| Compound | Space group | System | Method | Lowest optical phonon at the zone centre (negative if imaginary) [cm⁻¹] |
|---|---|---|---|---|
| TaZrSeTe₃ | P3m1 | - | rVV10 | 23.78 |
| InPd₂Zn | Fm3̄m | - | BEEF-vdW | 104.3 |
| Al₂In₆N₅As₃ | Cm | - | r²SCAN | 44.44 |
| antiperovskite SnSr₃O | - | -1.2% biaxial strain in the (001) plane | PBEsol | 84.14 |